Formula  Symmetry  Case  Functional  Remark  Result  experiment
MgZr4C2N3  Immm, orthorhombic  -  DFT (r2SCAN)  -  density ρ 6.18 g/cm3; ΔE vs. competing phases 21 meV per atom; cohesive energy per atom 6.86 eV atom⁻¹; DOS(EF) 0.13 per eV per atom  -
Ba2Sr3O(O2)4  C2/m  -  DFT (r2SCAN)  -  volume per atom 15.6 Å³ per atom  -
Ta3Se2  I4/mmm  -  r2SCAN+rVV10  -  formation energy per atom -0.59 eV atom⁻¹  -
TlAgMgCdSe4  P2221  -  hybrid DFT (HSE06)  -  theoretical smallest direct gap 0.85 eV; theoretical band gap with SOC 0.77 eV  -
K2TiO2(O2)  Cc, monoclinic  -  hybrid DFT (HSE06)  -  formation energy per atom -2.09 eV atom⁻¹  -
Mn5Ge3  I4/mcm, tetragonal  -  DFT (r2SCAN)  -  magnetic moment 0.00 μB per atom  Mn5Ge3 (hexagonal Mn5Si3 (D8_8) type, P63/mcm): saturation moment per atom 1.56 μB (earlier measurement)
TiAuAl  P63/mmc, hexagonal  -  DFT (r2SCAN)  -  G 63 GPa; Young modulus 164 GPa  -
Na3Dy4CuPd24O32  Imm2, orthorhombic  -  DFT (r2SCAN)  -  density ρ 8.39 g/cm3; ΔE vs. competing phases 22 meV per atom  -
Li2Ca2Sn2Te5  P-3m1, trigonal  interstitial hydrogen atom (H_i)  r2SCAN+rVV10, against HSE06's band edges  -  position of the defect's donor level below E_CBM 0.84 eV; energy of the defect's acceptor level (E_VBM = 0) 0.33 eV; deepest defect transition level, from the nearer of the VBM and CBM 0.33 eV; E_f(H_i⁺, EF = E_VBM) 1.53 eV  -
LiBa2Mg2Al5N8  P-1, triclinic  -  hybrid DFT (HSE06)  -  theoretical VBM–CBM gap 3.56 eV  -
RbAlTe2  I4/mcm, tetragonal  -  DFT (r2SCAN)  -  density ρ 4.38 g/cm3; ΔE vs. competing phases 18 meV per atom; cohesive energy per atom 3.19 eV atom⁻¹  -
Mn4Fe10Si4Bi5  Cmmm, orthorhombic  -  DFT (r2SCAN)  -  density ρ 8.67 g/cm3; ΔE vs. competing phases 285 meV per atom; cohesive energy per atom 3.80 eV atom⁻¹; DOS(EF) 0.41 per eV per atom  -
PbAl2S3  P-3m1, trigonal  -  DFT (r2SCAN)  -  density ρ 4.44 g/cm3; cohesive energy per atom 4.15 eV atom⁻¹; DOS(EF) 0.12 per eV per atom  -
CrB-type ScSi  -  (010)-oriented surface  DFT (r2SCAN)  -  r2SCAN molecular adsorption energy of H2O -0.81 eV  -
MgCo3B2  P6/mmm  -  derived from r2SCAN, and from the RPA on the lowest face (on RPBE's orbitals, with r2SCAN's relaxation)  -  Rice–Thomson ratio μb/γ (b = atomic spacing, γ = RPA surface energy) 11.0  -
Rb3MoO5  I4/mcm, tetragonal  -  r2SCAN+U  -  volume per atom 20.3 Å³ per atom  -
ThHf2O6  Pbcn  -  hybrid DFT (HSE06)  -  static relative permittivity 19.4  -
Mn2Ni2Sn3  Pnma, orthorhombic  -  DFT (r2SCAN)  -  highest magnetic moment on any atom 3.54 μB; μ_0M_s 0.00 T; unsigned degree of spin polarisation at EF 0.00 %; energetic preference for ferromagnetism over the lowest-lying alternative ordering -25 meV per magnetic atom  -
Y2Zr5O13  P1, triclinic  oxygen-site vacancy (V_O)  the study of a defect (r2SCAN, against HSE06's band edges)  -  mid-gap defect formation enthalpy ΔHf(V_O) under extreme oxygen-poor growth conditions -2.14 eV  -
Zn6Ga10Ge9N26  P3  -  DFT (r2SCAN)  -  G 104 GPa; Young modulus 262 GPa  -
BeSc2Te4  Pnma  -  r2SCAN+rVV10, harmonic  -  lowest zone-center optical phonon frequency from r2SCAN (imaginary modes shown as negative) 39 cm-1; ω_max(Γ) (r2SCAN, no LO-TO splitting) 445 cm-1; lowest r2SCAN phonon frequency at zone-boundary points q = G/2 (negative if imaginary) 24 cm-1; r2SCAN imaginary soft-mode frequency (most negative value, 0 if none) 0 cm-1; r²SCAN maximum phonon frequency ω_max 457 cm-1; mode-averaged phonon frequency ω_avg from the r2SCAN meta-GGA 167 cm-1  -
Zn2VO4  Imma, orthorhombic  -  r2SCAN+U  -  volume per atom 10.6 Å³ per atom  -
La4Ru12Rh3SbAs48  R-3  interstitial H  DFT (r2SCAN)  -  binding energy (BE) of one additional H atom -1.11 eV; excess volume of the cell with one added H atom over the pristine cell 5.1 Å3; difference in total cell magnetic moment (with minus without one interstitial H atom) 0.00 μB  -
CeCoC2  Amm2, orthorhombic  -  DFT (r2SCAN)  -  G 88 GPa; Young modulus 221 GPa  -
Ni12Ga4N3  Im-3m, cubic  -  DFT (r2SCAN)  -  theoretical VBM–CBM gap 0.00 eV  -
BiVWO7  P-1, triclinic  -  hybrid DFT (HSE06)  -  theoretical smallest direct gap 3.27 eV; theoretical band gap with SOC 3.05 eV  -
NaTa25Te6Se4  P4, tetragonal  -  r2SCAN+rVV10  -  volume per atom 21.1 Å³ per atom  -
β-NaVO3  Pnma, orthorhombic  -  DFT (r2SCAN)  -  density ρ 2.96 g/cm3; ΔE vs. competing phases 10 meV per atom; cohesive energy per atom 5.35 eV atom⁻¹  density 2.877 g/cm³ (β, metamunirite, synthetic, specific gravity)
MnFeCo4AlSi  P4/mmm, tetragonal  isolated Cu solute atom  DFT (r2SCAN)  -  E_sol(Cu) 0.28 eV; solution energy of Cu at the solubility limit 0.38 eV; relaxation volume of the Cu solute 5.1 Å3; ΔH_sol(saturation) − ΔH_sol(elemental reference) 0.10 eV  -
ordered Ga0.5Al0.5N  Pmc21, orthorhombic  (010)-oriented surface  r2SCAN+rVV10  -  surface energy 2.15 J/m^2  -
Zn3Ge5Re4O6N10  R3m, rhombohedral  (10-17)-oriented surface  DFT (r2SCAN)  may be polar  surface energy 1.54 J/m^2  -
cubic double perovskite Ba2HoTaO6  -  -  hybrid DFT (HSE06)  -  formation energy per atom -3.30 eV atom⁻¹  -